Task: estimate the a fit to the RPA's screening (on r2SCAN's bands) result for orthorhombic ZnGaAlO4 (Imma).
Answer: range-separation parameter 1.48 Å⁻¹

Q: What does a fit to the RPA's screening (on r2SCAN's bands) give for Sc2(SeO3)3 (P63/m)?
A: The range-separation parameter is 1.30 Å⁻¹.

Task: estimate the a fit to the RPA's screening (on r2SCAN's bands) result for tetragonal MgGaAlTe4 (I-4).
Answer: range-separation parameter 1.12 Å⁻¹

Q: What does a fit to the RPA's screening (on r2SCAN's bands) give for orthorhombic La2HgO4 (Pnma)?
A: The range-separation parameter is 1.32 Å⁻¹.

Task: estimate the a fit to the RPA's screening (on r2SCAN's bands) result for trigonal scandium tellurate (Sc2TeO6) (P321).
Answer: range-separation parameter 1.43 Å⁻¹